Calculated properties

a free-standing (111) film of 5 cation layers cut from polar orthorhombic (Pca21) HfO2, polar axis c, with 1 NH3 taken up on each face per 45 Å² cell | r²SCAN on r²SCAN+rVV10 geometries (remark: not checked against measurements; sensitive to the arrangement of H) | vacuum level step across the film (positive-polarization side minus negative-polarization side) -1.98 eV
Br-transfer step from adsorbed AlH<sub>3</sub>Br to the W(110) surface, AlH<sub>3</sub>Br* → AlH<sub>3</sub>* + Br* | harmonic transition-state theory on r²SCAN+rVV10//rev-vdW-DF2 (remark: the same calculation in rev-vdW-DF2 missed its lab check on barriers) | log10 k<sub>f</sub>(200 °C) in s⁻¹ 6.1 | log10 k<sub>f</sub>(300 °C) in s⁻¹ 7.1 | log10 k<sub>f</sub>(400 °C) in s⁻¹ 7.8 | log10 of the reverse rate coefficient in s⁻¹ per surface site at 300 °C, for unit coverages of the reacting species 4.5
molybdenum disilicide [I4/mmm, no. 139], Ir-on-Mo substitution | r²SCAN (remark: not checked against measurements) | defect formation energy relative to the lowest-energy Ir site at the Mo-rich limit where a native defect becomes spontaneous 1.68 eV | defect formation energy relative to the lowest-energy Ir site at the Si-rich limit where a native defect becomes spontaneous 0.00 eV | defect formation energy relative to the lowest-energy Ir site, with chemical potentials halfway between their extremes 0.00 eV
pristine (0001) facet of α-phase Al<sub>2</sub>O<sub>3</sub>, C atom (bonded to 2 O and C) of intact adsorbed EtCOOH, adsorbate coverage of 0.73 per nm² | r²SCAN+rVV10 (remark: at best metastable, as a reacted form is lower) | distance from C to its nearest bonded O neighbour 1.24 Å | longest C-O bond distance 1.32 Å | d(C–C) 1.48 Å | height h above the top non-H atom of the adsorbate-free slab 3.0 Å
dipolar dissociation (DD) channel e⁻ + BF<sub>2</sub>Br → F⁻ + [BFBr]⁺ + e⁻ (gas phase) | B2GP-PLYP-D3(BJ)//ωB97X-D3(BJ) (remark: not checked against measurements) | reaction threshold energy from thermochemistry at 0 K 11.43 eV
tetragonal (P42/nmc) Hf0.75Zr0.25O2 with Sr on 3.12% of the cation sites and compensating vacancies on 1.56% of the O sites, stress-free, one quasi-random Hf23Zr8SrO63 cell | r²SCAN+rVV10 (remark: the tetragonal cell is distorted, and is tetragonal only on average) | ECN of O 3.4 | mean bond length at O sites 2.143 Å
amorphous oxide with a metal composition of In:Ga:Zn = 2:1:1, O atom (bonded to 3 In and 1 Ga; 3.28 Å from the defect) at an O vacancy (charge 0; the missing O was bonded to 3 In; nearest metals In at 1.7 Å, In at 1.9 Å, In at 2.3 Å, In at 3.1 Å and Ga at 3.3 Å) | HSE06 on r²SCAN geometries (remark: such values missed their lab check; a learned potential made the glass) | ¹⁷O quadrupole coupling constant (C_Q) -2.05 MHz
vapor-phase conversion of Rh(CH<sub>2</sub>CHCH<sub>2</sub>)<sub>3</sub> and AlH(CH<sub>3</sub>)<sub>2</sub> into RhH(CH<sub>2</sub>CHCH<sub>2</sub>)<sub>2</sub> and Al(CH<sub>2</sub>CHCH<sub>2</sub>)(CH<sub>3</sub>)<sub>2</sub> by exchange of ligands | r²SCAN-D4//ωB97X-D3(BJ) (remark: not checked against measurements) | TS enthalpy at 298 K relative to separated reactants (singlet pathway, step 2 of 2) -48.0 kJ mol⁻¹
rutile-structured TiO<sub>2</sub> with 2 yttrium substituted for titanium and 1 missing oxygen atom per 8 formula units, min-energy config. found, (001) film, +2% biaxial strain, SG Imm2, ideal rutile axes, a ≤ b | GGA-PBEsol (remark: the same calculation in r2SCAN+rVV10 missed its lab check; r2SCAN+rVV10 missed a lab check of how strain shifts anatase's soft mode; undoped rutile TiO2 comes out much too soft) | frequency of the soft mode polarized along a 205 cm⁻¹ | soft-mode frequency along the b axis 205 cm⁻¹ | frequency of the soft mode polarized along c 134 cm⁻¹ | soft-mode fraction of the ionic dielectric constant along a 0.57 | fraction of the b-axis ionic permittivity due to the soft mode 0.57 | relative weight of the soft mode in the phonon part of the permittivity (E ∥ c) 0.20
barium-doped tetragonal Hf<sub>0.5</sub>Zr<sub>0.5</sub>O<sub>2</sub> (space group P42/nmc) with Ba on 3.12% of its cation sites and compensating vacancies on 1.56% of its O sites, fully relaxed Zr<sub>16</sub>Hf<sub>15</sub>BaO<sub>63</sub> supercell, one special quasi-random structure | r²SCAN+rVV10 (remark: this method missed its lab check; the tetragonal cell is distorted, and is tetragonal only on average) | energy relative to the polar o-phase (Pca2_1) 36.6 meV per formula unit
bare tetragonal SrTiO3(001), TiO2-ended, etch step *TiF + HF(g) → *TiF-F + H (on 1 O) (HF splitting its H-F bond; once the site has reacted with 1 HF), 1.21 nm² cell | r²SCAN+rVV10 | titanium-fluorine distance in the transition-state geometry, for the bond that forms 2.50 Å | fluorine-hydrogen distance in the transition-state geometry, for the bond that breaks 1.33 Å | lower bound on the imaginary-mode wavenumber of the transition state 120 cm⁻¹
underdense amorphous InGaZnO<sub>4</sub> of density 5.53 g/cm³, In atom (with a share of the trapped electrons; neighbours O at 2.06, 2.13, 2.29 and 2.40 Å; nearest metal In at 2.76 Å; 2.03 Å from the defect) at an O vacancy (charge 0; the missing O was bonded to 4 In; nearest metals In at 2.0 Å, In at 2.1 Å, In at 2.5 Å, In at 2.5 Å and Ga at 3.5 Å) | LAK ΔSCF on r²SCAN geometries (remark: not checked against measurements; a learned potential made the glass) | ΔBE(In 3d) relative to the In mean in the defect-free film -0.34 eV
FeSi-type RuSi [P213], B on Si's site | r²SCAN with HSE06 band edges + a hydrogenic model with r²SCAN's band mass (remark: an unsure finite-size correction; a level near a band edge may be too shallow; spin-orbit coupling matters here, and is left out; this method missed its lab check) | trap level E<sub>t</sub> − E<sub>v</sub> (0/1-) 0.01 eV | trap depth E<sub>c</sub> − E<sub>t</sub> (0/1-) 0.73 eV
silicon (100) surface, 2×1 dimer reconstruction, with one hydrogen atom on each dimer atom, inhibitor layer of acetylacetone (enol) (bound by Hacac + H* → C5H7O2* + H2), inhibitor coverage 0.8 nm⁻² (molecules), 1.18 nm² cell | r²SCAN+rVV10 (remark: this layer may not form) | highest occupied level of the slab relative to vacuum -4.08 eV | slab CBM position on the absolute (vacuum) energy scale -2.48 eV
NiPdSi [P-62m], r2SCAN structure | GGA-PBEsol | a-axis ρ₀λ figure of merit in the constant-mean-free-path approximation 21.4 ×10⁻¹⁶ Ω m² | ρ₀λ product along c (constant mean free path approximation) 15.7 ×10⁻¹⁶ Ω m² | ρ·λ (constant-MFP model, with ρ taken as 3/Tr σ) 19.1 ×10⁻¹⁶ Ω m²
a-InZnO (In:Zn = 1:1), In atom (bonded to 6 O at 2.09 to 2.35 Å), pristine, quenched model 1 | HSE06 on r²SCAN geometries (remark: such values missed their lab check, which had only other elements; a learned potential made the glass) | ¹¹⁵In nuclear quadrupole coupling constant (C_Q) -146 MHz